Computed values

Compound & Symmetry & System & Method & Theoretical band gap [eV] \\
\hline
ZnCu2GeTe3Se & P1 & P1-ordered, unlike-pair fraction 42% & r2SCAN & 0.00 \\